First-principles data

We ran r2SCAN on the (110) face of thortveitite-type Co2As2O7 (9.9-Å-thick slab) (remark: doubtful: the cells may differ in a second way, such as a distortion that only some of them made, so their differences needn't come from the stated change) and found that its EA is 4.91 eV.
When the (001) face of CuGaOS (space group P2_1/c) (14.7-Å-thick slab) is calculated with SevenNet-0 (machine-learned potential), the γ_surf is 0.46 J/m^2.
When a (11-20)-oriented film of Mg4Pt2GaGe (with a thickness of about 11 Å, orientation given in the ordered crystal's own axes) is calculated with r2SCAN (remark: doubtful), the N(E) within ~0.2 eV of EF is 0.371 states/eV per atom.
When the (110) surface of MgMnRhPt (space group F-43m) (8.6 Å film) is calculated with HSE06, the work function is 4.24 eV.
We ran PBEsol on the neutral Ru self-interstitial in Ru (36-atom host supercell) and found that its N(E) within ~0.4 eV of EF is 0.827 states/eV per atom.
We ran r2SCAN on the (110) face of MgRuIrGe (space group F-43m) (8.5-Å-thick slab) and found that its N(E) within ~0.2 eV of EF is 0.622 states/eV per atom.
When InAl4P2Sb3 (space group Cm) is calculated with HSE06, the crystallographic density Dx is 4.110 g cm⁻³, the mean nearest-neighbor separation is 2.511 Å, the a-axis lattice constant is 13.87 Å, the unit cell dimension b is 4.207 Å, the unit cell dimension c is 10.33 Å and the lattice parameter β (conventional cell) is 119.4 °.
We ran PBEsol on Cl substituting for S in In5Te2Se2S (space group R3m) (1 in 4) (remark: doubtful) and found that its substitution energy E_sub is -0.21 eV.
We ran SevenNet-0 (machine-learned potential) on YAuSi (space group Pnma) and found that its frequency of the lowest Γ-point optical mode (negative values denote imaginary frequencies) is 44.50 cm⁻¹.
When Ti5Sb (space group Cmmm) is calculated with TM (remark: doubtful: it includes the strain energy of another functional's geometry), the ΔHf is -0.30 eV atom⁻¹.
We ran GLLB-SC on a sheet of HfZr3S8 (space group P2/m) (1 layer) and found that its directional harmonic mean hole mass ⟨1/mh*⟩⁻¹ is 0.317 m_0.
We ran r²SCAN+D3(BJ) on Li4H16As3PC4O12 (space group P1) (remark: doubtful: the cell isn't fully relaxed) and found that its CBM effective mass is 0.58 m_0.
We ran LDA on a Ge dopant on a Mg site in MgVO3 (space group Cmcm) (substitution level 1/8) and found that its theoretical highest occupied to lowest unoccupied eigenvalue gap is 0.658 eV.
We ran LDA on a Sb dopant on a Se site (next to 2 Cd and 2 Zn) in ordered Cd0.25Zn0.75Se (space group Amm2) (substitution level 1/16) (remark: doubtful: the moment doesn't fit the electron count, so bands are partly filled on this k-mesh) and found that its theoretical highest occupied to lowest unoccupied eigenvalue gap is 0.000 eV.
We ran PBEsol on PbHg3Se4 (space group I-42m) (remark: doubtful) and found that its average volume per atom is 31.3 Å^3/atom.
We ran PBEsol on a (001)-oriented film of HfTi2Sb (roughly 8 angstroms thick, using the ordered phase's crystallographic axes, outermost titanium atoms replaced by zirconium) (remark: doubtful) and found that its net magnetization is 0.09 μ_B/atom.